ytterbium-doped Hf0.5Zr0.5O2 in the polar Pca2_1 phase, Yb on 6.25% of cation sites with compensating V_O on 1.56% of O sites, stress-free, one quasi-random Hf15Zr15Yb2O63 cell
functional: r²SCAN+rVV10
effective coordination number of Yb: 6.3
mean Yb bond length: 2.228 angstrom
effective coordination number of Hf: 6.7
mean Hf bond length: 2.131 angstrom
effective coordination number of Zr: 6.6
mean Zr bond length: 2.142 angstrom

reaction of SiF3-OPO(OH)2 (phosphosilicate glass model cluster) with HF in water to break the Si–O bond, 3 further explicit waters, etchant at 1 mol/L, associative path
functional: PBE0-D3(BJ)/SMD//B3LYP-D4
remark: this method missed its lab check
largest free energy barrier at 25 °C measured from the reactants or any preceding minimum: 38.9 kJ mol⁻¹
log10 of the per-bond transition state theory rate in s⁻¹ at 25 °C in 1 M etchant: 6.0